Computed values

1. S1 Se5 Zn6 in Pmm2, No. 25, Cd substitutional on Zn (Cd_{Zn}) (site 3 of 4), 1 in every 24 substituted: DFT-HSE06 substitution energy 0.36 eV
2. Ag1 Pt2 Se4 in I4₁/amd, No. 141, Sb substitutional on Pt (Sb_{Pt}), 1 in every 8 substituted: PET-OMat-S (machine-learned potential) substitution energy 0.72 eV
3. In12 La3 Mg1 in P4/mmm, No. 123, Sr substitutional on La (Sr_{La}) (site 1 of 2), 1 in every 6 substituted: DFT-PBEsol substitution energy 0.81 eV
4. Mg2 S7 Se1 Zn6 in Pm, No. 6, P substitutional on S (P_{S}) (site 1 of 7), 1 in every 14 substituted: DFT-r2SCAN substitution energy 2.68 eV